DFT results

CuGaSe2 grown at 950 °C (anion share 1, Cu share 1) with P at a doping level of 10^19.6 cm⁻³; VASP (PBEsol with hybrid band edges); base-10 logarithm of the hole concentration per cm³: 18.26; common logarithm of the compensating charge per cubic centimetre: 20.56; dopant chemical potential relative to saturation: -0.121 eV
MoSe2 doped to 10^19.3 cm⁻³ with niobium and grown at 800 °C with the anion chemical potential a fraction 0.75 of the way from the anion-poor to the anion-rich limit; VASP (PBEsol); base-10 logarithm of the hole concentration per cm³: 18.85; dopant chemical potential relative to saturation: -0.826 eV
Ge with 42% Si, doped with 10^20.2 cm⁻³ Ga and 10^20 cm⁻³ Sn, grown at 900 °C with 10^0 bar of hydrogen; HSE (25% exact exchange in Si, 33% in Ge) defect energies with mass action; base-10 logarithm of the hole concentration per cm³: 20.20; log₁₀(solubility/cm⁻³): 20.38; dopant chemical potential relative to saturation: -0.105 eV
WSe2, doped with 10^20.7 cm⁻³ Nb, grown at 900 °C with anion share 0.65; VASP (PBEsol); base-10 logarithm of the hole concentration per cm³: 20.70; log₁₀(solubility/cm⁻³): 21.12; dopant chemical potential relative to saturation: -0.271 eV
BAs, doped with 10^18.9 cm⁻³ Si, grown at 825 °C with anion share 0 and 10^0 bar of hydrogen, annealed at 600 °C; HSE06 (33% exact exchange in cubic BN) defect energies in mass action; base-10 logarithm of the hole concentration per cm³: 18.86; common logarithm of the compensating charge per cubic centimetre: 17.54; dopant chemical potential relative to saturation: 0.180 eV
GaAs doped to 10^17 cm⁻³ with zinc and grown at 875 °C with the anion chemical potential a fraction 0.45 of the way from the anion-poor to the anion-rich limit; our DFT code (r²SCAN); base-10 logarithm of the hole concentration per cm³: 16.98; log₁₀(solubility/cm⁻³): 20.62; dopant chemical potential relative to saturation: -1.49 eV
GaAs doped to 10^16.8 cm⁻³ with beryllium and grown at 900 °C with the anion chemical potential a fraction 0.5 of the way from the anion-poor to the anion-rich limit; VASP (PBEsol); base-10 logarithm of the hole concentration per cm³: 16.86; common logarithm of the compensating charge per cubic centimetre: 14; dopant chemical potential relative to saturation: -1.51 eV
GaP doped to 10^15.3 cm⁻³ with beryllium, grown at 600 °C in 10^−1 bar of hydrogen with the anion chemical potential a fraction 0.57 of the way from the anion-poor to the anion-rich limit, and subsequently annealed at 550 °C; VASP (PBEsol); base-10 logarithm of the hole concentration per cm³: 15.30; dopant chemical potential relative to saturation: -1.21 eV